Simulation summary

PbTe (P63/mmc) (-1.2% biaxial strain in the (11-20) plane) was studied in MACE-MPA-0 (machine-learned potential), where its wavenumber of the lowest-lying optical phonon at the Brillouin zone centre (negative if imaginary) equals 24.32 cm-1.
Ti3VCr2N6 (titanium vanadium chromium nitride) (C2/m) was studied in r2SCAN+rVV10, where its theoretical band-gap energy equals 0.0 eV.